DFT results

According to PBE, the O-bridged dimer H2P–Si–O–Si(O)–OH (strain ε = −0.5%) has an energy cost of strain and steric crowding of 0.55 eV per dimer and an ionization potential (IP) of 4.89 eV.

At the PBE level, a surface with F–Si(O)–CH2–Si–F dimers under +2% applied strain shows an energy cost of strain and steric crowding of 0.77 eV per dimer and an ionization potential (IP) of 5.37 eV.

At the PBE level, the oxygen-bridged dimer H3C–Si–O–Si(NH)–H shows an energy cost of strain and steric crowding of 1.14 eV per dimer and an ionization potential (IP) of 4.17 eV.

According to PBE, the H–Si(NH)–O–Si–CN surface dimer (ε = +0.5%) has an energy cost of strain and steric crowding of 1.04 eV per dimer and an ionization potential (IP) of 6.42 eV.

At the PBE level, the +1.8%-strained H3CO–Si–Si–NH2 dimer configuration shows an energy cost of strain and steric crowding of 0.18 eV per dimer and an ionization potential (IP) of 3.77 eV.

According to PBE, HO–Si(NH)(O)–O–Si–CCH dimers at +0.5% strain has an energy cost of strain and steric crowding of 0.63 eV per dimer.

According to PBE, the +0.5%-strained HO–Si(NH)–S–Si–OH dimer surface has an energy cost of strain and steric crowding of 0.84 eV per dimer and an ionization potential (IP) of 4.67 eV.

According to PBE, a surface of H3CO–Si–O–Si–CH3 dimers strained by +1.5% has an energy cost of strain and steric crowding of 0.07 eV per dimer.